PBEsol predicts that Nb3Mo3PbGe (R3) has a volume of 16.7 Å³ per atom.
r²SCAN predicts that ordered AlAs0.5Sb0.5 (Fdd2) has a volume of 26.0 Å³ per atom.
HSE06 predicts that ordered CuIn0.5Al0.5S1.5Te0.25Se0.25 (P1) has a volume of 21.4 Å³ per atom.
PET-MAD-S 1.6+D3(BJ) (machine-learned potential) gives La2 N4 W1 (Fddd) a volume of 16.8 Å³ per atom.
PBEsol+U gives Ni1 O4 Zn3 (Cmmm) (remark: not the ground state) a volume of 9.0 Å³ per atom.
r²SCAN+rVV10 predicts that As2 Au1 Pd1 Sr1 (P4/nmm) has a volume of 20.6 Å³ per atom.
PET-OMat-S (machine-learned potential) predicts that Cu2 Sr2 Zn1 (Immm) has a volume of 25.4 Å³ per atom.
MACE-MPA-0 (machine-learned potential) predicts that ZrTiSi2 (Pmn21) has a volume of 16.2 Å³ per atom.
Stillinger-Weber (force field) predicts that Cd4 Hg1 S6 Zn1 (Cm) has a volume of 24.0 Å³ per atom.
PET-OMAD-S (machine-learned potential) gives Ti4TaRu3Cu2 (R3m) a volume of 14.4 Å³ per atom.
rev-vdW-DF2 gives Cl1 I1 Pd1 Se1 (P-1) a volume of 25.9 Å³ per atom.
SevenNet-0 (machine-learned potential) predicts that C2 Co1 Sc1 (P4/nmm) has a volume of 10.2 Å³ per atom.